First-principles data

PBEsol predicts that the (1 0 0) face of Hf-Al compound Hf<sub>2</sub>Al<sub>3</sub> in Fdd2 (9.5-Å-thick slab) has a γ<sub>surf</sub> of 1.97 J m⁻².
PBE gives the (0 0 1) face of alpha-cristobalite-like CO<sub>2</sub> (4.2-Å-thick slab) a γ<sub>surf</sub> of -0.84 J m⁻².